Computed values

crystal & symmetry & functional & result \\
\hline
TiAl7 & Fm-3m & EAM (force field) & VRH shear modulus G 22.72 GPa; VRH-averaged elastic modulus E 60.88 GPa; C11 87.57 GPa; C12 51.37 GPa; C44 26.44 GPa; Poisson's ratio (Voigt–Reuss–Hill average) 0.340 \\
rhombohedral perovskite BiAlO3 & - & HSE & computed energy band gap 4.09 eV \\